First-principles data

- AlCl3 adsorbed on β-Si3N4(0001) with 6.0 OH and 6.0 NH per nm², coverage 0.67 per nm², intact: r2SCAN+rVV10 (remark: the surface is metastable, as it has a lower form; a bond of the surface opens) E_def,surf 1.54 eV, distortion energy of the adsorbate, E_dist,ads 0.69 eV, interaction energy between the distorted adsorbate and distorted surface -4.45 eV, nonlocal correlation contribution to the adsorption energy (dispersion) -0.31 eV, ΔZPVE upon adsorption 0.03 eV, maximum harmonic frequency of the adsorbate 544 1/cm
- B2H6(ads) on a-SiO2, Si-CH3 site density 4.1 /nm², coverage 0.69 per nm², intact: r2SCAN+rVV10 (remark: one small patch, and a learned potential made the glass) E_def,surf 0.00 eV, distortion energy of the adsorbate, E_dist,ads 0.00 eV, interaction energy between the distorted adsorbate and distorted surface -0.33 eV, nonlocal correlation contribution to the adsorption energy (dispersion) -0.20 eV
- ZrCl4 on aminated m-HfO2(001) with 3.8 nm⁻² of bridging NH2 and 3.8 nm⁻² of bridging OH, coverage 0.95 per nm², intact: r2SCAN+rVV10 (remark: the surface is metastable, as it has a lower form) E_def,surf 0.96 eV, distortion energy of the adsorbate, E_dist,ads 1.37 eV, interaction energy between the distorted adsorbate and distorted surface -4.72 eV, nonlocal correlation contribution to the adsorption energy (dispersion) -0.62 eV, ΔZPVE upon adsorption 0.03 eV, maximum harmonic frequency of the adsorbate 422 1/cm
- SF4 adsorption on Si(100)-2×1 with a single H on each atom of every dimer, coverage 0.85 per nm², intact: r2SCAN+rVV10 (remark: at best metastable, as a reacted form is lower in r2SCAN+rVV10) E_def,surf 0.01 eV, distortion energy of the adsorbate, E_dist,ads 0.01 eV, interaction energy between the distorted adsorbate and distorted surface -0.31 eV, nonlocal correlation contribution to the adsorption energy (dispersion) -0.19 eV, ΔZPVE upon adsorption 0.01 eV, maximum harmonic frequency of the adsorbate 844 1/cm
- pyrrole adsorbed on bare α-Al2O3(0001), coverage 0.73 per nm², intact: r2SCAN+rVV10 E_def,surf 0.53 eV, distortion energy of the adsorbate, E_dist,ads 0.11 eV, interaction energy between the distorted adsorbate and distorted surface -2.03 eV, nonlocal correlation contribution to the adsorption energy (dispersion) -0.35 eV
- AlEt3 adsorbed on bare Cu(111), coverage 1.14 per nm², intact: r2SCAN+rVV10 E_def,surf 0.17 eV, distortion energy of the adsorbate, E_dist,ads 1.41 eV, interaction energy between the distorted adsorbate and distorted surface -2.99 eV, nonlocal correlation contribution to the adsorption energy (dispersion) -0.74 eV
- BuOH adsorbed on hydroxylated anatase TiO2(001), with 4.7 terminal OH per nm², coverage 0.78 per nm², intact: r2SCAN+rVV10 (remark: the real surface's reconstruction is left out) E_def,surf 0.48 eV, distortion energy of the adsorbate, E_dist,ads 0.05 eV, interaction energy between the distorted adsorbate and distorted surface -1.55 eV, nonlocal correlation contribution to the adsorption energy (dispersion) -0.36 eV